cubic ordered Ga0.75Al0.25P (P-43m), Ni substitutional on Ga (Ni_Ga), ordered alloy; DD-RSH-CAM (remark: this method missed its lab check); most positive stable charge 0.00 e; lowest stable net charge -1 e
Ga(OH)2(H2O)-AsH2 + HO2⁻ reaction in aqueous solution (Ga–As bond oxidation, GaAs cluster model), 1 M etchant, +3 explicit H2O, multi-step oxidation; PBE0-D3(BJ)/SMD//B3LYP-D4 (remark: this method missed its lab check; includes the metal's uptake of water; the metal may hold too few waters); free energy of the pre-reaction complex with respect to the isolated reactants at 25 °C -48.5 kJ mol⁻¹; relative Gibbs free energy of TS1 vs. separated reactants (As–O formation with O–O cleavage, 25 °C) 36.4 kJ mol⁻¹; free energy of the hydrogen-transfer transition state TS2 with respect to the isolated reactants at 25 °C -230.5 kJ mol⁻¹; ΔG of INT2 relative to the separated reactants (bond intact, oxidant cleaved, no new non-water ligand on the metal, 25 °C) -294.3 kJ mol⁻¹; ΔG(isolated reactants → TS3) at 25 °C with the Ga-O bond forming in TS3 -261.4 kJ mol⁻¹
clean GaN(10-10) surface, reacted AlMe2(OiPr) (split into C4H10AlO (on Ga and N) and CH3 (on Ga)), at a coverage of 1.01/nm²; r2SCAN on r2SCAN+rVV10 geometries (remark: other products may be lower); change in vacuum level on adsorption (after minus before) -0.57 eV
MgZnO2 (Pmc21) with In on 6.25% of the Zn sites (1.3×10²¹ cm⁻³), ordered alloy, periodic array of neutral dopants, at the undoped r2SCAN lattice, no spin-orbit coupling; TASK on r2SCAN geometries (remark: the same calculation in HSE06 missed its lab check; the mass is rough, as the band is strongly mixed); optical m* for n-type carriers 0.537 mₑ; intraband plasma frequency 1.84 eV
amorphous In-Ga-Zn-O (In:Ga:Zn = 1:2:1), O atom (bonded to 1 In and 3 Ga at 1.87 to 2.41 Å), defect-free quenched configuration #8; HSE06 on r2SCAN geometries (remark: such values missed their lab check; a learned potential made the glass); ¹⁷O quadrupole coupling constant (C_Q) 3.75 MHz
alpha-stannous oxide, K–F defect pair (K_Sn–F_O), q = 0; DFT-r2SCAN; mean QTAIM charge q(O) of 2 atoms 2.4 Å from the centre of the defect -1.30 e; net atomic charge from Bader analysis for one Sn atom 2.9 Å from the center of the defect 1.34 e; mean QTAIM charge q(Sn) of 2 atoms 3.0 Å from the centre of the defect 1.33 e; net atomic charge from Bader analysis for one O atom 3.1 Å from the center of the defect -1.31 e; mean QTAIM charge q(O) of 2 atoms 3.4 Å from the centre of the defect -1.31 e; mean QTAIM charge q(Sn) of 2 atoms 3.8 Å from the centre of the defect 1.31 e
wurtzite aluminium nitride (P63mc), Tc substitutional on Al (Tc_Al), total magnetic moment 4 μB for q = 0 and 5 μB for q = -1, metastable configuration at q = 0; DD-r2SCAN (remark: such values missed their lab check); free-to-bound emission linewidth at 0 K (electron capture in charge state 0) 0.55 eV; free-to-bound emission linewidth at 0 K (hole capture in charge state -1) 0.52 eV
β-Si3N4(0001) carrying 6.0 F nm⁻² and 6.0 NH nm⁻², surface Si atom (bonded to 3 N, and to C of the adsorbate; 1.2 Å below the adsorbate-free surface's top heavy atom) beside reacted AlEt3 (split into C4H10AlF (with F from the slab, on F) and C2H5 (on Si)), at a coverage of 0.67/nm²; r2SCAN+rVV10 (remark: other products may be lower); shortest Si–N bond length 1.72 Å; longest Si–N bond 1.75 Å; Si–C bond length to the adsorbate 1.86 Å
protolysis transition state (RhCl3 + (CH3)3CNH2 → Rh((CH3)3CNH)Cl2 + HCl, gas phase), along the triplet reaction path; ωB97X-D3(BJ); forming H–Cl bond length 1.35 Å; Mayer bond order of the incipient H···Cl bond 0.81
gaseous Hf(OMe)4(CO), name: carbonyltetramethoxohafnium; binary-encounter-Bethe (BEB) theory on G0W0 levels//ωB97X-D3(BJ) (remark: not checked against measurements); Maxwellian electron-impact ionization rate coefficient at T_e = 2 eV 5.9e-16 m³/s; Maxwellian electron-impact ionization rate coefficient at T_e = 3 eV 4.9e-15 m³/s; Maxwellian electron-impact ionization rate coefficient at T_e = 5 eV 3.2e-14 m³/s; Maxwellian electron-impact ionization rate coefficient at T_e = 10 eV 1.7e-13 m³/s
the aqueous cleavage of the Si-C bond of Si(OH)3-CH3 (a cluster model of a low-k organosilicate) by acid hydrolysis with H3O⁺, 4 further explicit waters, etchant at 1 mol/L, dissociative path; ωB97M-V/C-PCM//B3LYP-D4 (remark: this method missed its lab check; a structure keeps a stray imaginary mode; probably too high, as the hydronium must stay beside the bond); Gibbs energy of the first transition state relative to the separated reactants (Si-C breaks and H transfer, 25 °C) 165.4 kJ/mol
bare bixbyite In2O3(111), Cl atom (in Cl3Zr; bonded to Zr, and to In of the surface; one of 2 alike) of reacted ZrCl4 (split into Cl3Zr (on In and O) and Cl (on In)), coverage 0.56 per nm²; HSE06 ΔSCF on r2SCAN+rVV10 geometries (remark: not checked against measurements; other products may be lower); chemical shift ΔE_b of the chlorine 2p3/2 binding energy relative to chlorine bonded to zirconium in ZrCl4 vapour -2.23 eV
O vacancy with added 2 F near the interface of amorphous Al2O3 on SnO(001), 1.1 Å from interface 1 on the amorphous Al2O3 side; HISS (remark: one site in one model; not checked against measurements); passivation reaction energy relative to F2 molecules, with the Fermi level at SnO midgap (negative if exothermic) -11.15 eV; passivation reaction energy (negative if exothermic) from 2 HF, releasing H2 (Fermi level at mid-gap of SnO) -5.07 eV
InAlP2 (space group P-4m2) with 12.5% of the Al atoms replaced by C (1.4×10²¹ cm⁻³), ordered alloy host, neutral dopants in a periodic supercell, lattice fixed at undoped r2SCAN values, C_s site, without spin-orbit coupling; HSE06 on r2SCAN geometries (remark: not checked against measurements; another form is close in energy, and other methods may prefer it; the valence band edge is ill-defined); calculated majority-channel C p gap-level centroid, E − E_VBM 0.46 eV; calculated majority-spin C p gap-level bottom above the VBM 0.43 eV; calculated maximum energy of the majority-spin C p-derived gap states above the VBM 0.48 eV; occupancy of the majority-spin C p level in the band gap 100 %; on-site C contribution to the majority-channel C p state in the forbidden gap 27 %
alpha-aluminium oxide (R-3c), Zn–F defect pair (Zn_Al–F_O), charge -1, spin 1/2, about C1 symmetry, nucleus: O with 4 Al at 1.85 to 2.02 Å, 3.1 Å from the atom with the most spin; PBEsol on HSE06 geometries (remark: this charge is never the stable one); ¹⁷O hyperfine coupling (A_xx + A_yy + A_zz)/3 -106 MHz; axial component of the ¹⁷O hyperfine tensor, (A∥ − A_iso)/2 -5.44 MHz; electric quadrupole interaction constant eQV_zz/h of O-17 2.51 MHz; spin density integrated over the atom's Voronoi cell 0.063 electrons
metal-ferroelectric-metal stack of (001)-oriented P4mm PbTiO3 and Au(001) electrodes at zero bias, thickness 17 cation planes, PbO ends, fcc Au electrodes strained to the ferroelectric, ideal sharp monodomain model, plane numbering from the tail side of P; r2SCAN+rVV10 (remark: not checked against measurements; the electrode is strained by up to 5.7%); PDOS of cation plane 1 at the Fermi level 0.11 per eV per cation; PDOS of cation plane 2 at the Fermi level 0.023 per eV per cation; PDOS of cation plane 3 at the Fermi level 0.0038 per eV per cation; PDOS of cation plane 4 at the Fermi level 0.0011 per eV per cation; PDOS of cation plane 5 at the Fermi level 0.00012 per eV per cation; PDOS of cation plane 6 at the Fermi level 6.2e-05 per eV per cation
chlorine substituting for oxygen in amorphous gallium zinc oxide with Ga:Zn = 1:2, first shell of the O site before the defect is introduced: Ga at 1.92 Å, Zn at 1.96, 1.99 and 2.09 Å; DFT-r2SCAN (remark: a learned potential made the glass; not checked against measurements; one site in one model; includes a lasting rearrangement of the glass); Fermi level, counted upwards from the conduction band minimum, at which the ion takes two electrons and parts into a neutral O vacancy and a distant ion (charge +1) 0.29 eV
α-cristobalite SiO2(101) with 4.9 single silanols per nm², band of the bend of OH bonded to Si (mixed with the Si-O stretch of OH bonded to Si; motion of the slab's own bonds; 2 modes per cell) at the reacting site after the step O-MoOCl3* + H → O-MoOCl2* + HCl (earlier: MoOCl4 binds at O-H and loses Cl as HCl), 1.6 nm² cell; r2SCAN+rVV10 (remark: not checked against measurements; the product may have lower forms); surface-normal component of the infrared intensity per cell 290 km/mol
3C-carborundum, B substitutional on Si (B_Si), total magnetization (μB): 1 for q = 0, 0 for q = -1; r2SCAN + one-dimensional multiphonon theory with HSE06 coupling (remark: from an extrapolated curve; near or past the s-wave limit, so it only shows fast capture; such values missed their lab check badly, and real capture can be far faster); direct NMP hole capture cross section, 300 K, charge state -1 3e-14 cm²
[MoO2(C2HO4)2(H2O)](aq), distorted octahedral, singlet, ligand bound by 3 carboxyl O, protonated at carboxyl O ×2; ligand, in any protonation state: oxalate; ωB97M-V/SMD//B3LYP-D4 with no outer waters; min. Wiberg BO for Mo–O(carboxyl) 0.20; highest Mo–O(carboxyl) Wiberg bond order 0.53; Mo–O(oxo) Wiberg bond order 1.85; WBI(Mo–OH₂) 0.21
clean m-HfO2(-111), Br atom (bonded to O of the surface) of reacted Br2 (split into Br (on Hf) and Br (on O)), at a coverage of 0.76/nm²; r2SCAN ΔSCF on r2SCAN+rVV10 geometries (remark: not checked against measurements; other products may be lower); ΔBE_initial(Br 3d5/2) vs Br bonded to Br in gas-phase Br2 0.15 eV
reaction Rh(EtCp)(chd)* → Rh(cyclo[CH2CHCHCHCHCH])(EtCp)* + H* on Rh(111) precovered with 5.7 NH per nm², 1.57 nm² cell, chd: 1,3-cyclohexadiene; r2SCAN+rVV10//rev-vdW-DF2 (remark: the same calculation in rev-vdW-DF2 missed its lab check on clean surfaces' barriers; the slab's lower magnetic state isn't used); activation energy (E_a) relative to the adsorbed reactant state 1.34 eV; energy of the activated complex relative to the reactant in the gas phase 0.10 eV
amorphous In-Ga oxide (In:Ga = 1:5), O atom (bonded to 1 In and 2 Ga; 3.77 Å from the defect) at an O vacancy holding one H (charge -1; as H on metal; the missing O was bonded to 1 In and 2 Ga; nearest metals Ga at 1.6 Å, Ga at 2.0 Å, In at 2.2 Å, Ga at 3.3 Å and Ga at 3.3 Å); LAK on r2SCAN geometries (remark: such values missed their lab check; a learned potential made the glass; metals trap two of the electrons, and in HSE06 such forms are almost never as stable as charge +1); ¹⁷O quadrupole coupling constant (C_Q) 4.32 MHz
AlH(CH3)2 adsorbed on Al-terminated θ-CuAl2(001) precovered with 1.1 iPr-amd per nm², 1.83 nm² cell, iPr-amd: N,N'-diisopropylacetamidinate; rev-vdW-DF2; net atoms-in-molecules (AIM) charge of the adsorbate -0.45 e; work-function difference between the surface with and without the adsorbate 0.14 eV; highest adsorbate normal-mode frequency (harmonic approximation) 3030 cm^-1